When the V<sub>Ge</sub><sup>0</sup> defect in SnGeO<sub>4</sub> (#65) (simulation box of 24 atoms) is calculated with PBE, the total spin magnetic moment of the cell is 3.948 Bohr magnetons and the maximum site-projected spin moment is 0.480 Bohr magnetons.
We ran HSEsol on ZnMg<sub>2</sub>O<sub>3</sub> (#164) and found that its calculated width of the largest electronic gap close to E<sub>F</sub> is 4.577 eV and its calculated highest occupied to lowest unoccupied eigenvalue gap is 4.577 eV.
We ran PBE+D3(BJ) on Ge<sub>2</sub>RhVTe<sub>6</sub> (#146) and found that its cell volume per atom is 25.8 Å3/atom.
When the Mg<sub>Al</sub> defect (site 1 of 2) in Al<sub>2</sub>GaB<sub>2</sub>N<sub>5</sub> (#8) (x_Mg = 25%) is calculated with PBEsol (remark: doubtful), the total spin magnetic moment of the cell is 0.163 Bohr magnetons and the maximum site-projected spin moment is 0.054 Bohr magnetons.
We ran PBEsol on a sheet of WS2 and found that its valence band maximum below the vacuum level is 5.70 eV.
We ran PBE on the As<sub>Si</sub> defect (next to 1 C) in CSi<sub>2</sub> (#12) (x_As = 4.17%) and found that its average DOS within approximately ±0.4 eV of the Fermi level is 0.188 states/eV per atom.
We ran PBE+D3(BJ) on the V<sub>S</sub><sup>0</sup> defect in NbTaSSe<sub>3</sub> (#156) (simulation box of 24 atoms) and found that its mean outward NN displacement Δr around the defect is 0.191 angstrom and its largest displacement of a host atom is 0.381 angstrom.
When a free-standing 2D crystal of ZrPCl (#156) (3 layers thick) is calculated with WC (remark: doubtful), the electron affinity χ is 3.80 eV.
When the (11-20) face of NiCoSi<sub>4</sub> (#166) (3.8-Å-thick slab) is calculated with rev-vdW-DF2 (remark: doubtful: it includes the strain energy of another functional's geometry), the surface energy per unit area is 1.69 J/m^2.
We ran LDA on a free-standing 2D crystal of ZnSiCl<sub>6</sub> and found that its electron affinity χ is 3.92 eV.
We ran PET-OMat-S (machine-learned potential) on the (100) face of Al<sub>2</sub>InSb<sub>3</sub> (#44) (6.7-Å-thick slab) and found that its surface energy per unit area is 0.48 J/m^2.
We ran PBEsol on the (100) face of Pb<sub>4</sub>AuRh (#97) (13.9-Å-thick slab) and found that its average DOS within approximately ±0.2 eV of the Fermi level is 0.509 states/eV per atom.
We ran PBE0@PBE on the (11-20) face of AlYN<sub>2</sub> (#156) (8.6-Å-thick slab) and found that its calculated energy band gap is 3.54 eV.
We ran HSE06@PBE on NaCl-type CsF and found that its calculated direct band gap is 7.701 eV.
When the Cu<sub>Zn</sub> defect in rutile ZnF<sub>2</sub> (site fraction 1/8) is calculated with r²SCAN, the energy of substitution is 2.43 eV.
We ran PBEsol on the V<sub>Mg</sub><sup>0</sup> defect in dolomite MgCaC<sub>2</sub>O<sub>6</sub> (40-atom supercell, elemental reference states) and found that its energy of formation is 9.29 eV.